Computed values

1. Rb2Pd2Hg in R-3m, #166: r2SCAN+rVV10 (remark: the magnetic order is undecided) net magnetic moment μ 0.03 μB per atom
2. Ba2CuIrO6 in I4/m, #87: r2SCAN meta-GGA net magnetic moment μ 0.00 μB per atom